## ordered Sn0.25Ge0.75O2 (Immm, No. 71), tin diffusion via vacancies, ion charge: 4, path: the easiest
r2SCAN on a learned potential's paths results
energy barrier E_mig for migration confined to the ion's own sites: 5.60 eV

## ordered In0.875Al0.125P (F-43m, No. 216), aluminum diffusion via vacancies, ion charge: 3, path: the easiest
HSE06 on a learned potential's paths results
energy barrier E_mig for migration confined to the ion's own sites: 4.85 eV

## half-Heusler TiPtGe (F-43m), Ge migration by the vacancy mechanism, path: the easiest
r2SCAN on a learned potential's paths results
energy barrier E_mig for migration confined to the ion's own sites: 3.32 eV

## O6ScY3 (Ia-3, No. 206), yttrium diffusion via vacancies, ion charge: 3, path: the easiest
r2SCAN on a learned potential's paths results
energy barrier E_mig for migration confined to the ion's own sites: 2.23 eV

## ordered In0.75Al0.25Sb (P-43m, No. 215), aluminum diffusion via vacancies, ion charge: 3, path: the easiest
HSE06 on a learned potential's paths results
energy barrier E_mig for migration confined to the ion's own sites: 2.52 eV

## half-Heusler HfPdSn, hafnium diffusion via vacancies, path: the easiest
HSE06 on a learned potential's paths results
energy barrier E_mig for migration confined to the ion's own sites: 2.68 eV

## Cd3ZnTe4 (P-43m), Zn migration by the vacancy mechanism, charge: 2, path: the easiest
HSE06 on a learned potential's paths results
energy barrier E_mig for migration confined to the ion's own sites: 1.42 eV

## LaYO3 (Ibca), La migration by the vacancy mechanism, charge: 3, path: the easiest
r2SCAN on a learned potential's paths results
energy barrier E_mig for migration confined to the ion's own sites: 1.62 eV

## luzonite-type In0.25Ga0.75P, indium diffusion via vacancies, ion charge: 3, path: the easiest
HSE06 on a learned potential's paths results
energy barrier E_mig for migration confined to the ion's own sites: 4.08 eV

## YScO3 (Ibca), Y migration by the vacancy mechanism, charge: 3, path: the easiest
HSE06 on a learned potential's paths results
energy barrier E_mig for migration confined to the ion's own sites: 1.80 eV